Within r²SCAN, ScPd2InGa2 (P-3m1) is found to have an electrons per atom (filled shells, In 5p) of 2.0, a band centre from the Fermi level (filled shells, In 5p) of -3.76 eV, an electrons per atom (filled shells, Ga 4s) of 1.2, a band centre from the Fermi level (filled shells, Ga 4s) of -6.73 eV, an electrons per atom (filled shells, Ga 4p) of 2.2 and a band centre from the Fermi level (filled shells, Ga 4p) of -3.35 eV.
Within r2SCAN+rVV10, the barium tin iodide Ba5SnI4 (No. 87) is found to have an electrons per atom (filled shells, I 5p) of 5.7 and a band centre from the Fermi level (filled shells, I 5p) of -5.55 eV.
Within r²SCAN, Sm5Ge3C (No. 193) is found to have an electrons per atom (filled shells, Sm 5d) of 2.0, an electrons per atom (filled shells, Ge 4s) of 1.4, a band centre from the Fermi level (filled shells, Ge 4s) of -7.77 eV, an electrons per atom (filled shells, Ge 4p) of 3.1, a band centre from the Fermi level (filled shells, Ge 4p) of -1.52 eV and an electrons per atom (filled shells, C 2p) of 3.2.
the barium chromium uranium sulfide Ba2CrUS6 (No. 12) was studied in r²SCAN, where its electrons per atom (filled shells, Ba 5p) equals 6.0, its band centre from the valence band top (filled shells, Ba 5p) equals -12.34 eV, its electrons per atom (filled shells, Cr 3d) equals 4.7, its band centre from the valence band top (filled shells, Cr 3d) equals -2.33 eV, its electrons per atom (filled shells, U 6d) equals 2.9 and its electrons per atom (filled shells, U 5f) equals 2.9.
YTl3Sb2Te6 (No. 12) was studied in r2SCAN+rVV10, where its electrons per atom (filled shells, Sb 5p) equals 2.6, its electrons per atom (filled shells, Te 5s) equals 1.8, its band centre from the valence band top (filled shells, Te 5s) equals -10.99 eV, its electrons per atom (filled shells, Te 5p) equals 4.4 and its band centre from the valence band top (filled shells, Te 5p) equals -2.38 eV.
Within r²SCAN, LaPdCuGa (R3m) is found to have an electrons per atom (filled shells, La 5d) of 2.0, a band centre from the Fermi level (filled shells, La 5d) of -2.29 eV, an electrons per atom (filled shells, La 4f) of 0.2, a band centre from the Fermi level (filled shells, La 4f) of -1.91 eV, an electrons per atom (filled shells, Pd 4d) of 9.3 and a band centre from the Fermi level (filled shells, Pd 4d) of -3.43 eV.
AgCuIrF6 (P42nm) was studied in r²SCAN, where its electrons per atom (filled shells, Ag 4d) equals 9.8, its band centre from the Fermi level (filled shells, Ag 4d) equals -1.53 eV, its electrons per atom (filled shells, Cu 3d) equals 9.3, its band centre from the Fermi level (filled shells, Cu 3d) equals -1.90 eV, its electrons per atom (filled shells, Ir 5d) equals 6.8 and its band centre from the Fermi level (filled shells, Ir 5d) equals -2.27 eV.
Within r²SCAN, the molybdenum platinum germanide Mo12PtGe3 (No. 47) is found to have an electrons per atom (filled shells, Mo 4d) of 5.3, a band centre from the Fermi level (filled shells, Mo 4d) of -2.95 eV, an electrons per atom (filled shells, Pt 5d) of 8.7, a band centre from the Fermi level (filled shells, Pt 5d) of -4.47 eV, an electrons per atom (filled shells, Ge 4s) of 1.2 and a band centre from the Fermi level (filled shells, Ge 4s) of -10.26 eV.
Within r²SCAN, HfZrTiNiPd3As4 (Pm) is found to have an electrons per atom (filled shells, Hf 5d) of 3.1, a band centre from the Fermi level (filled shells, Hf 5d) of -3.25 eV, an electrons per atom (filled shells, Zr 4d) of 3.0, a band centre from the Fermi level (filled shells, Zr 4d) of -3.01 eV, an electrons per atom (filled shells, Ti 3d) of 2.9 and a band centre from the Fermi level (filled shells, Ti 3d) of -2.24 eV.
the calcium cadmium oxide CaCd2O3 (No. 164) was studied in r²SCAN, where its electrons per atom (filled shells, Cd 4d) equals 10, its band centre from the valence band top (filled shells, Cd 4d) equals -6.57 eV, its electrons per atom (filled shells, O 2p) equals 5.3 and its band centre from the valence band top (filled shells, O 2p) equals -1.76 eV.
the strontium gallium bismuth arsenide Sr2GaBiAs (No. 11) was studied in r2SCAN+rVV10, where its electrons per atom (filled shells, Ga 4s) equals 1.3, its band centre from the Fermi level (filled shells, Ga 4s) equals -6.85 eV, its electrons per atom (filled shells, Ga 4p) equals 2.4, its electrons per atom (filled shells, Bi 6s) equals 1.7, its band centre from the Fermi level (filled shells, Bi 6s) equals -11.20 eV and its electrons per atom (filled shells, Bi 6p) equals 3.9.
Within r²SCAN, the Ir-Pt-Cu compound IrPt4Cu3 (No. 139) is found to have an electrons per atom (filled shells, Ir 5d) of 8.0, a band centre from the Fermi level (filled shells, Ir 5d) of -3.11 eV, an electrons per atom (filled shells, Pt 5d) of 9.0, a band centre from the Fermi level (filled shells, Pt 5d) of -3.51 eV, an electrons per atom (filled shells, Cu 3d) of 9.7 and a band centre from the Fermi level (filled shells, Cu 3d) of -2.41 eV.